Calculations on PrMnGe (P4/nmm) with r2SCAN (remark: doubtful) yield a volume of 22.7 Å³ per atom. With HSE06, we obtain for Sc2Mn3Zn3Cd (Cm, no. 8) (remark: doubtful: the cell isn't fully relaxed) a volume of 15.2 Å³ per atom. With r2SCAN, we obtain for Pd2PTe3 (P-3m1, no. 164) a volume of 23.3 Å³ per atom. Calculations on FeCoPt2O6 (Cmmm, no. 65) with r2SCAN yield a volume of 10.7 Å³ per atom. With vdW-DF2, we obtain for Si2PN (P2/m, no. 10) a volume of 17.7 Å³ per atom. With SevenNet-0 (machine-learned potential), we obtain for ZrNiAuAl (P-3m1, no. 164) a volume of 17.0 Å³ per atom. With PBEsol, we obtain for Y2IrNi (Amm2, no. 38) a volume of 20.2 Å³ per atom. With r2SCAN, we obtain for In4N2PSb (Cm, no. 8) a volume of 22.1 Å³ per atom. Calculations on GdAlF6 (Fm-3m) with r2SCAN yield a volume of 16.3 Å³ per atom. With PBEsol, we obtain for Ge2SnSi2C3 (P1, no. 1) a volume of 14.4 Å³ per atom. With rev-vdW-DF2, we obtain for MnAsSeS3 (P-1, no. 2) a volume of 19.7 Å³ per atom. Calculations on Zr6MnSn2 (P-62m, no. 189) with r2SCAN+rVV10 yield a volume of 21.3 Å³ per atom. With HISS, we obtain for Y6Ag4AlGa (C2/m, no. 12) a volume of 24.1 Å³ per atom. Calculations on Zr6Ni2Li3CuAl6 (P-6, no. 174) with r2SCAN yield a volume of 16.8 Å³ per atom. Calculations on Hf5TiMo2N8 (P2/m, no. 10) with SOGGA yield a volume of 10.7 Å³ per atom. With HSE06, we obtain for Sn2SeSO10 (C2) a volume of 13.9 Å³ per atom. Calculations on Hf2GaN (R-3m, no. 166) with PBEsol yield a volume of 15.1 Å³ per atom. Calculations on CsSnSbBr6 (P312, no. 149) with r2SCAN yield a volume of 43.8 Å³ per atom. Calculations on AlInGe2O7 (Imma, no. 74) with TM yield a volume of 9.9 Å³ per atom. Calculations on KBaHgBi (F-43m, no. 216) with SevenNet-l3i5 (machine-learned potential) yield a volume of 39.2 Å³ per atom. Calculations on V3PtS7Te (R3m, no. 160) with r2SCAN yield a volume of 19.5 Å³ per atom. With HSE06, we obtain for Rb2InGaAs2O (P1, no. 1) a volume of 26.4 Å³ per atom. With MS-PBEl, we obtain for ordered BaTe0.5Se0.5 (P4/mmm, no. 123) a volume of 35.6 Å³ per atom. Calculations on RbKMoCl4Br2 (C2) with r2SCAN yield a volume of 29.5 Å³ per atom.